DFT results

r2SCAN molecular dynamics predicts that one impact of a neutral 6.8 eV Xe atom on adsorbate-free Pt(111) (incident at 30° from the normal, on a line that passes 0.68 Å from Pt at the top and 1.95 Å from Pt at the top, slab at 0 K, depths below the host's highest atom, negative above it) (remark: one trajectory, not a mean) has a depth of the projectile at t = 132.2 fs of -2.01 Å, a depth of the projectile at t = 168.2 fs of -2.45 Å, a depth of the projectile at t = 204.2 fs of -2.94 Å, a depth of the projectile at t = 240.2 fs of -3.44 Å, a depth of the projectile at t = 276.2 fs of -3.92 Å and a depth of the projectile at t = 312.2 fs of -4.40 Å.
one-shot HSE06 on r2SCAN+rVV10 orbitals and geometries gives an unsupported ultrathin film of alpha-phase Al2O3 (corundum, R-3c) consisting of 6 cation layers parallel to (11-20) (indexed on a 4.8 × 4.8 × 13.0 Å cell, with 5 H2O taken up on each face per 36 Å² cell) (remark: not checked against measurements; some molecules are loosely bound and turn easily; sensitive to the arrangement of H; the k-mesh can miss a band edge) an ionisation energy (mean of both faces) of 7.98 eV, a χ (mean of both faces) of 1.00 eV and a theoretical bandgap energy (counting any surface states) of 6.98 eV.
r2SCAN+rVV10 predicts that a trimethylindium molecule adsorbed on the bare (110) surface of In0.5Ga0.5As (coverage 0.69 per nm², intact) (remark: this method missed its lab check; partly dissociated, with a bond stretched by over 18%; the alloy is an ordered stand-in) has an E_ads (negative for stable adsorption) of -1.54 eV.
PBEsol + Landauer transport gives P substituting for Ru at the Σ3 (112)[1-10] symmetric tilt grain boundary in CsCl-type RuAl (1.15 solute atoms per nm²) (remark: the same calculation in r2SCAN missed its lab check on pure metals' clean boundaries; may not be converged) a change in specific resistance relative to the clean grain boundary of 0.319 fΩ m², an ASR (area-specific resistance) of 0.941 fΩ m², an average electron reflection coefficient of 56.2 % and a G/A (Landauer) of 0.5975 ×10¹⁵ S/m².
r2SCAN+rVV10 gives an O atom (bonded to C) of intact adsorbed tricarbonyl(2,3-dimethylbutadiene)ruthenium on half-monolayer (2×1) phase of O in triply coordinated sites on Mo(110) (coverage 0.89 per nm²) (remark: at best metastable, as a reacted form is lower) an oxygen–carbon bond length of 1.14 Å and a vertical distance above the highest heavy atom of the adsorbate-free surface of 2.9 Å.
a mean-field microkinetic model on r2SCAN+rVV10//rev-vdW-DF2 (worse than guessing on published processes) gives thermal ALD of Rh on Rh(111) from Rh(Me-amd)(CO)2, then NH3 (doses: 10 Pa for 2 s then 100 Pa for 10 s, with 5 s purges, Me-amd: N,N'-dimethylacetamidinate) (remark: this model missed its lab check; the model has no sink for the precursor's carbon, so any that stays limits growth; the slab's lower magnetic state isn't used; unlimited, CVD-like growth from an endless supply of gas, with solid C favoured) a net Rh deposition per ALD cycle at 400 °C of 12 atoms/nm².
r2SCAN ΔSCF on r2SCAN+rVV10 geometries gives a Cl atom (in Cl3Si; bonded to Si) of reacted SiCl4 (split into Cl3Si (on O and Zr) and Cl (on Zr)) on clean m-ZrO2(-111) (coverage 0.75 per nm²) (remark: not checked against measurements; other products may be lower) a Cl 2p3/2 binding energy shift relative to Cl bonded to Si in gas-phase SiCl4 of -1.06 eV, a Cl 2p3/2 BE shift, initial-state part (reference: Cl bonded to Si in gas-phase SiCl4) of -0.04 eV and a final-state relaxation contribution to the Cl 2p3/2 chemical shift from chlorine bonded to silicon in the free SiCl4 molecule of -1.02 eV.
HISS gives a substitutional F impurity at the O site (FO) in α-quartz silicon dioxide (P3221, No. 154) (net spin 1 μB at charge 0 and 0 μB at charge -1, in a metastable form at charge 0) (remark: one charge is never the lowest (negative U); it has rearranged away from the named sites; one vibration describes it poorly; from an extrapolated curve; such barriers missed their lab check, and real ones can be far lower) a classical barrier to hole trapping by the defect in charge state -1, from configuration-coordinate curves of 1.50 eV.
DFT (r2SCAN) predicts that an H atom (neighbours Zn at 1.70 Å (which has 4 O), Zn at 1.83 Å (5 O); nearest O at 2.48 and 2.57 Å) at interstitial H (charge 0; as H on metal; nearest metals Zn at 1.7 Å, Zn at 1.8 Å, Ga at 2.9 Å, Zn at 3.4 Å and Zn at 3.5 Å) in InGaZnO4 (amorphous, quench rate = 3 K/ps) (remark: a learned potential made the glass; this form is never the stable one in HSE06) has an isotropic hyperfine coupling a_iso(¹H) of 674 MHz, a ¹H hyperfine interaction along the principal axis of weakest coupling of 672 MHz, a middle eigenvalue of the ¹H hyperfine matrix (ordered by magnitude) of 673 MHz and a ¹H HFCC (largest-magnitude principal component) of 676 MHz.
PBEsol ΔSCF on r2SCAN+rVV10 geometries predicts that a C atom (bonded to 2 C, and to 3 W of the surface; one of 2 alike) of intact adsorbed 3-hexyne on bare W(110) slab (coverage 0.88 per nm²) (remark: not checked against measurements) has a core-level C 1s binding-energy shift (relative to C bonded to 2 C in gaseous hexyne, after adding the adsorbate-free surface's work function) of -0.74 eV.
LAK on r2SCAN geometries predicts that an In atom (with a share of the trapped electrons; neighbours O at 2.16, 2.18, 2.25 and 2.38 Å; nearest metal Zn at 2.70 Å; 5.1 Å from the defect) at interstitial H (charge -1; as a hydroxyl; nearest metals In at 2.4 Å, In at 2.5 Å, Ga at 2.9 Å, Ga at 2.9 Å and In at 3.1 Å) in amorphous mixed oxide of indium, gallium and zinc in the atomic proportions 4:2:3 (remark: such values missed their lab check, which had only other elements; a learned potential made the glass; it may ionize in a larger cell; metals trap two of the electrons, and in HSE06 such forms are almost never as stable as charge +1; includes a lasting rearrangement of the glass) has a ¹¹⁵In NMR quadrupolar coupling parameter C_Q of -214 MHz and an asymmetry parameter of the nuclear quadrupole interaction of 0.20.
harmonic transition-state theory on r2SCAN+rVV10//rev-vdW-DF2 gives the decomposition of the NH adsorbate to H and N adatoms on mixed Ni/Si-terminated NiSi(111) (remark: the same calculation in rev-vdW-DF2 missed its lab check on barriers) a log10 of the rate constant of the forward reaction in s⁻¹ at 200 °C of -2.2, a log10 of the rate constant of the forward reaction in s⁻¹ at 300 °C of 0.5, a log10 of the rate constant of the forward reaction in s⁻¹ at 400 °C of 2.4 and a lg(k_rev/s⁻¹) at 300 °C, site-normalised, unit coverages of 1.1.
PBEsol on rescaled r2SCAN geometries gives the Ta-Cl complex formed by replacing two Cu atoms with one Ta and one Cl in copper (Fm-3m, No. 225) (108-site supercell) (remark: the same calculation in r2SCAN missed its lab check on indium's pairs in Cu and Ag; the interaction reaches far, so further shells and periodic images may matter) a maximum binding energy among the configurations examined (attraction positive) of 0.110 eV.
rev-vdW-DF2 gives the reaction CHC* → CH* + C* on Ru(10-15) a C–C separation in the transition state of the bond undergoing scission of 2.31 Å, a magnitude of the imaginary frequency at the transition state in the rigid-slab approximation of 153 cm-1, a net atomic Bader charges summed over the adsorbate in the transition state of -0.96 e and a zero-point energy correction to the forward activation energy of -0.04 eV.
r2SCAN+rVV10 predicts that a Pca2_1 ZrO2(001) ferroelectric capacitor with RhAl(110) top and bottom electrodes in short circuit (8 cation planes thick, CsCl-type RhAl strained to fit the film, abrupt single-domain model, polarization counted from cubic fluorite) (remark: not checked against measurements) has a second in-plane principal strain ε2 of the electrode lattice-matched to the film (tension positive) of 2.3 % and a maximum principal strain of the electrode matched to the film (tensile positive) of 4.1 %.
ωB97X-D3(BJ) gives the exit-channel complex of the protolysis Ni(CH2CHCH2)2(g) + HCl(g) → Ni(CH2CHCH2)Cl(g) + CH3CHCH2(g) (singlet) a r(H–C) for the bond made in the reaction of 1.10 Å and a Mayer bond order of the new H–C bond made by the reaction of 0.95.
ωB97M-V/SMD//B3LYP-D4 with no outer waters predicts that [Bi(SO4)(H2O)6]⁺ in aqueous solution (capped trigonal prismatic, singlet, ligand bound by 1 sulfuryl O; ligand, in any protonation state: sulfate) has a HOMO energy of -10.192 eV, an energy of the lowest unoccupied molecular orbital (which may be diffuse) of 0.485 eV, a gas-to-solution transfer energy (continuum solvent model) of -610.5 kJ/mol and a dipole moment (origin at the center of mass) of 28.55 D.
ωB97M-V//ωB97X-D3(BJ) predicts that the gas-phase dissociation MoO2Cl2(SMe2)⁻ → MoO2Cl(SMe2)⁻ + Cl (remark: not checked against measurements) has a fragmentation energy at 0 K of 4.02 eV.
B2GP-PLYP-D3(BJ)//ωB97X-D3(BJ) gives the gas-phase dissociative ionization e⁻ + GeHEt → GeH⁺ + C2H5 + 2 e⁻ (remark: not checked against measurements) a thermochemical threshold at 0 K of 10.24 eV.
RPBE gives vacancy-mediated Ni diffusion on the Ag sublattice in face-centered cubic elemental silver (path: the lowest for long-range travel) a migration barrier of 0.83 eV.
DFT (r2SCAN) gives a Ga atom (neighbours O at 1.83, 1.83, 1.86 and 1.93 Å; nearest metal In at 2.95 Å; 4.88 Å from the defect) at an O vacancy (charge +1; the missing O was bonded to 1 In, 1 Ga and 1 Zn; nearest metals In at 2.2 Å, Ga at 2.5 Å, Zn at 2.6 Å, Zn at 2.7 Å and In at 3.4 Å) in amorphous mixed oxide of indium, gallium and zinc in the atomic proportions 3:2:1 (remark: not checked against measurements; a learned potential made the glass; it may ionize in a larger cell; this method's Ga and In couplings were 30 to 70% too small in two measured radicals; the isotropic part lacks core polarization; this form is never the stable one in HSE06) a ⁶⁹Ga Fermi-contact hyperfine constant of 149 MHz, a smallest-magnitude ⁶⁹Ga A-tensor principal value of 147 MHz, a ⁶⁹Ga hyperfine principal value (intermediate in magnitude) of 147 MHz and a principal ⁶⁹Ga HFCC (largest in magnitude) of 154 MHz.
DD-PBE0 on HSE06 geometries predicts that Au on Hf's site in monoclinic HfO2 (P21/c) (charge -2, spin 1/2, about C1 symmetry, nucleus: Hf with 7 O at 1.99 to 2.27 Å, 3.66 Å from the atom with the most spin) (remark: hardly checked against measurements for such a metal; the isotropic part lacks core polarization) has an isotropic hyperfine coupling constant of ¹⁷⁷Hf of 8.84 MHz and an axial part (A∥ − A_iso)/2 of the ¹⁷⁷Hf hyperfine tensor of 0.75 MHz.
HISS predicts that amorphous In-Zn-O (In:Zn = 5:1) containing one interstitial O2 molecule (remark: a learned potential made the glass; not checked against measurements, and a related check on crystals missed) has a standard deviation of the (0/-2) charge transition level across sites adjacent to voids of 0.21 eV, a standard deviation of the (0/-1) charge transition level across sites adjacent to voids of 0.28 eV and a standard deviation of the (-1/-2) charge transition level across sites adjacent to voids of 0.33 eV.
ωB97M-V//r2SCAN+rVV10 predicts that AlMe3 adsorbed on GaN(0001), with OH on three in four of the top Ga atoms and H2O on the rest (coverage 0.95 per nm², intact) (remark: not checked against measurements; the slab has an unscreened polarization field; counts from the monomer, though the vapour can be largely dimers; the surface is metastable, as it has a lower form; at best metastable, as a reacted form is lower in r2SCAN+rVV10) has an E_ads (negative for stable adsorption) of -1.27 eV.